Calculated properties

At the GGA-PBEsol level, randomly distributed substitutional Ga on Al sites in ruthenium monoaluminide (Pm$\bar{3}$m) (6.1 defects per 100 lattice sites, i.e. 12% of the Al sublattice) shows a shortest Ga–Ga distance of 2.99 Å, a smallest separation between any gallium atom and its nearest aluminum neighbour of 2.97 Å, a smallest separation between any gallium atom and its nearest ruthenium neighbour of 2.55 Å, a shortest Al–Al distance of 2.94 Å, a smallest separation between any aluminum atom and its nearest ruthenium neighbour of 2.56 Å and a shortest Ru–Ru distance of 2.93 Å.